Computed values

Crystal	Symmetry	System	Theory	Remark	Formation energy from the elements [eV per atom]
Hf5S6Se2Te2	Cm	-	optB88-vdW	doubtful: it includes the strain energy of another functional's geometry	-1.57
barium lead zirconium oxide BaPbZr2O6	Cmcm, No. 63	-	PBE	-	-2.90
NbMo3C2N2	P3m1	-	MACE-MPA-0 (machine-learned potential)	-	-0.29
tantalum selenide Ta2Se5	P2/m, No. 10	-	PET-MAD-S 1.6 (machine-learned potential)	-	-0.51
W2SSe3	P3m1, No. 156	-	optB88-vdW	-	-0.65
Ge2Al2Se5	P-3m1, No. 164	-	r2SCAN	doubtful: it includes the strain energy of another functional's geometry	-0.53
intermetallic PtAuSn6Bi2	C2, No. 5	-	PBE	doubtful: it includes the strain energy of another functional's geometry	-0.08
PtNiGeSi	Pm, No. 6	-	PBEsol	-	-0.54
AgZnH2	P4/mmm	-	r2SCAN	-	0.48
ScPO4 (scandium orthophosphate)	I-4, No. 82	-	revPBE+D3(BJ)-ATM	-	-2.67
hafnium niobium nitride HfNbN2	P-6m2, No. 187	-	PBE	-	-1.35
cubic perovskite cesium germanium triiodide	-	-	PET-MAD-S 1.6 (machine-learned potential)	-	-1.07
intermetallic BaSrGa8	C2/m, No. 12	-	PET-MAD-S 1.6 (machine-learned potential)	-	-0.51
intermetallic Ta2NbAl9	C2/m, No. 12	-	MACE-MPA-0 (machine-learned potential)	-	-0.37
Hg3SnSe2Te2	Pmmm, No. 47	-	rSCAN	doubtful: it includes the strain energy of another functional's geometry	-0.16
barium calcium hafnium oxide BaCaHf2O6	Amm2, No. 38	-	PBEsol	-	-3.45
yttrium aluminum gallium nitride YAlGa2N4	Pm, No. 6	-	PW91	-	-0.89
CoCuAl	F-43m	-	MS2	-	0.30
WMoO6	P4/mmm	-	LDA	-	-2.35
InGaAsSb	Pmm2	-	PBE	-	-0.18
EuZnSiSe4	Ama2, No. 40	-	PET-OMat-S (machine-learned potential)	-	-0.96
intermetallic Fe2CoNi	P2/m, No. 10	-	MACE-MPA-0 (machine-learned potential)	-	0.04
intermetallic W6PtAl	Pm-3, No. 200	-	PET-OMat-S (machine-learned potential)	-	-0.04
Sr2Ag2CTe	P-6m2, No. 187	-	LAK	doubtful: it includes the strain energy of another functional's geometry	0.07
Na6SbBi	P-6m2, No. 187	-	SevenNet-0 (machine-learned potential)	-	-0.41
NbVS4	P-6m2	-	PBE	doubtful: it includes the strain energy of another functional's geometry	-0.94
In5GaSb6	P3m1	-	PBE+D3	doubtful: it includes the strain energy of another functional's geometry	-0.10
barium aluminum hafnium oxide BaAl2HfO6	R32, No. 155	-	vdW-DF	doubtful: it includes the strain energy of another functional's geometry	-3.08
MnBO3	C2/c	-	PBE+U	-	-2.41
zinc mercury sulfide Zn5HgS6	P3m1, No. 156	-	PET-OMat-S (machine-learned potential)	-	-0.68
SnTe (tin(II) telluride)	-	2D form	PET-OMAD-S (machine-learned potential)	-	-0.19
Ti2SiGe	Pmmm, No. 47	-	PET-OMat-S (machine-learned potential)	-	-0.49